monoclinic CuAuTa$_{2}$Se$_{5}$ (Pm, monoclinic)
functional: r2SCAN+rVV10
volume per atom: 21.6 Å³ per atom

LuZrO3F (R-3m)
functional: DFT (r2SCAN)
electronic contribution to the dielectric constant from r2SCAN: 4.18

TiNbMn4SnSb (P4/mmm), (103) surface
functional: DFT (r2SCAN)
surface energy γ: 1.34 J m-2

cubic LiPt$_{2}$Ga (Fm$\bar{3}$m, cubic)
functional: DFT (r2SCAN)
heat of formation: -0.76 eV/atom